- Li3Mg2UO6 (C2/m): r²SCAN+U nearest neighbours (Li–O) 2.06 Å, nearest neighbours (Mg–O) 2.10 Å, nearest neighbours (U–O) 2.11 Å
- Ta$_3$Fe$_8$Al intermetallic (No. 156): r²SCAN nearest neighbours (Fe–Fe) 2.37 Å, nearest neighbours (Fe–Al) 2.78 Å, nearest neighbours (Ta–Fe) 2.78 Å
- Y$_2$RuIrZn intermetallic (No. 44): r²SCAN nearest neighbours (Ru–Ir) 2.55 Å, nearest neighbours (Ru–Zn) 2.62 Å, nearest neighbours (Y–Ru) 2.89 Å
- K$_2$CsBO$_3$ (No. 59): r²SCAN nearest neighbours (B–O) 1.38 Å, nearest neighbours (K–O) 2.63 Å, nearest neighbours (Cs–O) 3.09 Å
- K$_3$CdO (potassium cadmium oxide) (No. 8): r²SCAN+rVV10 nearest neighbours (Cd–O) 2.20 Å, nearest neighbours (K–O) 2.51 Å, nearest neighbours (Cd–Cd) 3.03 Å
- Hf$_4$C$_2$As (No. 63): r²SCAN nearest neighbours (Hf–C) 2.26 Å, nearest neighbours (Hf–As) 2.63 Å
- Na$_3$Cd$_2$NpS$_6$ (sodium cadmium neptunium sulfide) (No. 12): r²SCAN nearest neighbours (Np–S) 2.63 Å, nearest neighbours (Cd–S) 2.73 Å, nearest neighbours (Na–S) 2.85 Å
- Ga$_5$Sn$_2$ intermetallic (No. 12): r²SCAN nearest neighbours (Ga–Ga) 2.50 Å, nearest neighbours (Ga–Sn) 2.90 Å
- Fr4Sb2Se5 (Cm): r²SCAN+rVV10 nearest neighbours (Sb–Se) 2.53 Å, nearest neighbours (Fr–Se) 3.57 Å
- Cs₂RbK₃H₆ (#12): r²SCAN+rVV10 nearest neighbours (K–H) 2.81 Å, nearest neighbours (Rb–H) 2.98 Å, nearest neighbours (Cs–H) 3.06 Å
- Mg$_3$HfRh$_4$ intermetallic (No. 166): r²SCAN nearest neighbours (Mg–Rh) 2.66 Å, nearest neighbours (Hf–Rh) 2.67 Å
- Ti$_{11}$Ni$_4$Ga$_9$ intermetallic (No. 65): r²SCAN nearest neighbours (Ti–Ni) 2.47 Å, nearest neighbours (Ni–Ga) 2.56 Å, nearest neighbours (Ti–Ga) 2.73 Å
- C9H7BN10 (P-1): r²SCAN+rVV10 nearest neighbours (C–H) 1.08 Å, nearest neighbours (N–N) 1.14 Å, nearest neighbours (C–N) 1.33 Å, nearest neighbours (C–C) 1.37 Å, nearest neighbours (B–N) 1.53 Å
- Ta2RhAu (Pmmm): r²SCAN nearest neighbours (Ta–Ta) 2.70 Å, nearest neighbours (Rh–Au) 2.81 Å
- Ba2MgPt3Ge4 (P-4m2): r²SCAN nearest neighbours (Pt–Ge) 2.56 Å, nearest neighbours (Mg–Ge) 2.68 Å, nearest neighbours (Ba–Ge) 3.42 Å
- C$_{11}$H$_7$ClFN$_3$O (No. 2): r²SCAN+rVV10 nearest neighbours (H–N) 1.02 Å, nearest neighbours (C–H) 1.08 Å, nearest neighbours (C–O) 1.23 Å, nearest neighbours (C–N) 1.32 Å, nearest neighbours (N–N) 1.32 Å, nearest neighbours (C–F) 1.35 Å
- La$_4$AlGe$_3$ (lanthanum aluminum germanide) (No. 25): r²SCAN nearest neighbours (Al–Ge) 2.62 Å, nearest neighbours (Ge–Ge) 2.67 Å, nearest neighbours (La–Ge) 3.19 Å, nearest neighbours (La–Al) 3.23 Å
- BaPtZn (P-6m2): r²SCAN nearest neighbours (Pt–Zn) 2.56 Å, nearest neighbours (Ba–Zn) 3.44 Å
- Zr$_3$Rh$_2$PtAl$_3$ intermetallic (No. 189): r²SCAN nearest neighbours (Pt–Al) 2.56 Å, nearest neighbours (Rh–Al) 2.68 Å, nearest neighbours (Zr–Rh) 2.80 Å
- SrScSn intermetallic (No. 129): r²SCAN nearest neighbours (Sc–Sn) 3.04 Å, nearest neighbours (Sr–Sn) 3.51 Å
- K3Y2PaTe6 (C2/m): r²SCAN+rVV10 nearest neighbours (Y–Te) 3.10 Å, nearest neighbours (Pa–Te) 3.15 Å, nearest neighbours (K–Te) 3.45 Å
- TaMnAl2 (P4mm): r²SCAN nearest neighbours (Mn–Al) 2.55 Å, nearest neighbours (Ta–Mn) 2.59 Å, nearest neighbours (Al–Al) 2.71 Å
- CaRh$_2$Al$_3$ intermetallic (No. 63): r²SCAN nearest neighbours (Rh–Al) 2.46 Å, nearest neighbours (Ca–Al) 3.12 Å
- C14H10ClN3Pd (C2/c): r²SCAN+rVV10 nearest neighbours (C–H) 1.08 Å, nearest neighbours (C–N) 1.33 Å, nearest neighbours (Pd–N) 1.88 Å, nearest neighbours (Pd–Cl) 2.33 Å
- CeCo₂Si₂ (#139): r²SCAN nearest neighbours (Co–Si) 2.28 Å, nearest neighbours (Ce–Co) 3.11 Å
- NaCd$_2$AlS$_4$ (sodium cadmium aluminum sulfide) (No. 121): r²SCAN nearest neighbours (Al–S) 2.25 Å, nearest neighbours (Cd–S) 2.55 Å, nearest neighbours (Na–S) 2.72 Å
- AgSn$_2$Sb$_2$ (silver tin antimonide) (No. 12): r²SCAN+rVV10 nearest neighbours (Sn–Sb) 2.94 Å, nearest neighbours (Ag–Sb) 2.97 Å
- CuV$_6$O$_{15}$ (copper vanadium oxide) (No. 1): r²SCAN+U nearest neighbours (V–O) 1.56 Å, nearest neighbours (Cu–O) 1.83 Å
- Ba$_3$InGa intermetallic (No. 63): r²SCAN+rVV10 nearest neighbours (Ba–Ga) 3.53 Å, nearest neighbours (Ba–In) 3.55 Å
- TiCu5In2 (P4/mmm): r²SCAN nearest neighbours (Cu–Cu) 2.64 Å, nearest neighbours (Cu–In) 2.64 Å, nearest neighbours (Ti–Cu) 2.68 Å
- MgMnSe$_2$ (magnesium manganese selenide) (No. 123): r²SCAN nearest neighbours (Mg–Se) 2.72 Å, nearest neighbours (Mn–Se) 2.72 Å
- Sr$_4$YTi$_3$O$_{12}$ (strontium yttrium titanium oxide) (No. 229): r²SCAN nearest neighbours (Ti–O) 1.87 Å, nearest neighbours (Y–O) 2.15 Å, nearest neighbours (Sr–O) 2.84 Å